formula  space group  theory  net magnetic moment μ [μ_B/atom]
Ta5W  C2/m, #12  r2SCAN  0.00
ordered Cd0.75Zn0.25Se  I-42m, #121  HSE06  0.00
Sr5Si2N6  C2/c  r2SCAN  0.00
zincblende MgSe  F-43m, #216  r2SCAN  0.00
TaFeGe  Pnma, #62  PBEsol  0.00
ordered Hf0.5Zr0.5N  R-3m, #166  PBEsol  0.00
Li4RhH4  I4/m, #87  r2SCAN  0.00
SrGa2P2  R-3m  rev-vdW-DF2  0.00